DFT (LDA) run on Al2Ga2NP3 (space group R3m), neutral vacancy on the N sublattice, supercell of 32 atoms finished: computed energy of the lowest unoccupied state relative to the highest occupied state = 0.000 eV
DFT (LDA) run on Hg2Cd2Se3Te (space group P1) finished: computed energy of the lowest unoccupied state relative to the highest occupied state = 0.000 eV